{"formula": "CaZr4Zn5", "sg": "P4/mmm", "case": "(110) surface, 9.5 Å film", "xc": "vdW-DF-C09", "surface energy γ [J/m^2]": 1.8}
{"formula": "tetragonal TiWRu₃Co₃", "sg": "P4mm", "case": "Mo incorporated on the Ti sublattice (Mo(Ti)), on 1 of 4 sublattice sites", "xc": "r²SCAN+rVV10+SOC", "density of states within about 0.4 eV of the Fermi energy [states/eV per atom]": 0.980}